{"formula": "Cl/Si(001)-(2×1)", "case": "band of the antisymmetric deformation of GeH3 bonded to Ge (2 modes per cell) at the reacting site after the step GeH4(g) + Cl* → GeH3* + HCl(g) (at a surface Ge atom next to Si), 2.4 nm² cell", "xc": "r2SCAN+rVV10", "remark": "not checked against measurements; this method's intensities are noisy on Si and Ge, and weak ones by twofold or more; the product may have lower forms", "integrated IR absorption intensity per cell, polarised along the surface normal [km/mol]": 0.2}
{"formula": "β-Si3N4(0001) with 6.0 NH2 and 6.0 NH per nm²", "case": "band of the scissor of NH2 bonded to Hf and Si (the higher in wavenumber of 2 such; one mode per cell) at the reacting site after the step N-H* + Hf(OMe)4 → N-Hf(OMe)3* + MeOH, 1.5 nm² cell", "xc": "r2SCAN+rVV10", "remark": "not checked against measurements; the product may have lower forms", "integrated IR absorption intensity per cell, polarised along the surface normal [km/mol]": 18}
{"formula": "GaN(101̄0) with 1 ML OH atop surface Ga and 1 ML H atop surface N (one per site)", "case": "band of the bend of NH bonded to three Ga (the higher in wavenumber of 2 such; 10 modes per cell), 1.0 nm² cell", "xc": "r2SCAN+rVV10", "remark": "not checked against measurements", "integrated IR absorption intensity per cell, polarised along the surface normal [km/mol]": 19}
{"formula": "clean Si0.75Ge0.25(001)-2×1", "case": "band of the Si-Ge stretch of GeH3 bonded to Si (mixed with the motion of the slab's own bonds; one mode per cell) at the reacting site after the step GeH4(g) → GeH3* + H* (at the two atoms of one dimer (bare Si and bare Si)), 2.4 nm² cell", "xc": "DFT (PBEsol)", "remark": "not checked against measurements; the product may have lower forms; rough, from few k-points", "IR intensity per cell summed over both in-plane directions [km/mol]": 0.1}
{"formula": "SiO₂(101) (α-cristobalite, 4.9 single silanols/nm²)", "case": "band of the skeletal bend at CH bonded to two C and Ru (mixed with the bend of CH bonded to two C and Ru; skeletal bend at Ru bonded to five C and two O; the higher in wavenumber of 2 such; one mode per cell) at the reacting site after the step O-H* + RuCp2 → O-Ru(C5H5)* + CpH, 1.6 nm² cell", "xc": "rev-vdW-DF2", "remark": "not checked against measurements; the product may have lower forms", "integrated IR absorption intensity per cell, polarised along the surface normal [km/mol]": 1.5}
{"formula": "OH-terminated α-Al₂O₃(0001) with 15.3 bridging OH nm⁻²", "case": "band of the bend of OH bonded to two Al (mixed with the bend of OH bonded to two Al and Hf; the higher in wavenumber of 2 such; 5 modes per cell) at the reacting site after the step O-H* + HfI4 → O-HfI3* + HI, 1.4 nm² cell", "xc": "DFT (PBEsol)", "remark": "not checked against measurements; the product may have lower forms", "integrated IR absorption intensity per cell, polarised along the surface normal [km/mol]": 28}
{"formula": "bare W(110)", "case": "band of the in-plane vibration of H bonded to three W (mixed with the up-and-down vibration of H bonded to three W; the higher in wavenumber of 2 such; one mode per cell) at the reacting site before the step Cl* + H* → HCl (earlier: HCl dissociates at a bond to H), 1.1 nm² cell", "xc": "r2SCAN+rVV10", "remark": "not checked against measurements", "integrated IR absorption intensity per cell, polarised along the surface normal [km/mol]": 0.1}
{"formula": "clean Ge(001)-(2×1) surface", "case": "band of the antisymmetric deformation of SiH3 bonded to Si (2 modes per cell) at the reacting site after the step Si2H6(g) → Si2H5* + H* (at neighbouring atoms of two dimers in one row (bare Ge and bare Ge)), 2.6 nm² cell", "xc": "DFT (PBEsol)", "remark": "not checked against measurements; the product may have lower forms", "integrated IR absorption intensity per cell, polarised along the surface normal [km/mol]": 49}
{"formula": "AlN(10-10), with one NH2 on each top Al and one H on each top N", "case": "band of the twist of NH2 bonded to Al and Hf (mixed with the wag of NH2 bonded to Al and Hf; one mode per cell) at the reacting site after the step N-H* + Hf(NMe2)4 → N-Hf(NMe2)3* + HNMe2, 0.9 nm² cell", "xc": "rev-vdW-DF2", "remark": "not checked against measurements; the product may have lower forms", "integrated IR absorption intensity per cell, polarised along the surface normal [km/mol]": 18}
{"formula": "hydroxylated w-ZnO(0001) with a bridging OH density of 5.6 nm⁻²", "case": "band of the O-H stretch of OH bonded to three Zn (3 modes per cell) at the reacting site before the step O-H* + MoO2Cl2 → O-MoO2Cl* + HCl, 1.1 nm² cell", "xc": "DFT (PBEsol)", "remark": "not checked against measurements; the slab has an unscreened polarization field; rough, from few k-points", "IR intensity per cell summed over both in-plane directions [km/mol]": 1.4}
{"formula": "Si0.5Ge0.5(100)-(2×1), with one H on each dimer atom", "case": "band of the Ge-H stretch of GeH bonded to Ge and two Si (one mode per cell) at the reacting site after the step Si-H* + MoO2Cl2 → Si-MoO2Cl* + HCl, 1.2 nm² cell", "xc": "r2SCAN+rVV10", "remark": "not checked against measurements; this method's intensities are noisy on Si and Ge, and weak ones by twofold or more; one random arrangement of the alloy; the product may have lower forms", "integrated IR absorption intensity per cell, polarised along the surface normal [km/mol]": 13}
{"formula": "hydroxylated (111) surface of bixbyite In₂O₃ with a bridging OH density of 3.4 nm⁻²", "case": "band of the Mo-Cl stretch of Cl bonded to Mo (mixed with the skeletal bend at Mo bonded to Cl and three O; one mode per cell) at the reacting site after the step O-H* + MoO2Cl2 → O-MoO2Cl* + HCl, 1.8 nm² cell", "xc": "DFT (PBEsol)", "remark": "not checked against measurements; noisy force constants; the product may have lower forms; rough, from few k-points", "IR intensity per cell summed over both in-plane directions [km/mol]": 2.0}
{"formula": "hydroxylated monoclinic HfO₂(1̄11) with terminal and bridging OH densities of 2.3 and 2.3 nm⁻² respectively", "case": "band of the antisymmetric deformation of CH3 bonded to Si (6 modes per cell) at the reacting site after the step O-H* + SiMe3Cl → O-SiMe3* + HCl, 1.3 nm² cell", "xc": "r2SCAN+rVV10", "remark": "not checked against measurements; the product may have lower forms", "integrated IR absorption intensity per cell, polarised along the surface normal [km/mol]": 5.9}
{"formula": "GaAs(110) with 1 ML OH atop surface Ga and 1 ML H atop surface As (one per site)", "case": "band of the Ga-O stretch of OH bonded to Ga (mixed with the motion of the slab's own bonds; 6 modes per cell), 1.4 nm² cell", "xc": "rev-vdW-DF2", "remark": "not checked against measurements", "integrated IR absorption intensity per cell, polarised along the surface normal [km/mol]": 93}
{"formula": "otherwise hydrogen-terminated 4H-SiC(112̄0) surface", "case": "band of the Si-H stretch of SiH bonded to three C (mixed with the Si-H stretch of SiH3 bonded to C; the lower in wavenumber of 2 such; 2 modes per cell) at the reacting site after the step SiH4(g) → SiH3* + H* (at two bonded surface atoms (bare Si and bare C)), 1.1 nm² cell", "xc": "DFT (PBEsol)", "remark": "not checked against measurements; the product may have lower forms", "integrated IR absorption intensity per cell, polarised along the surface normal [km/mol]": 6.4}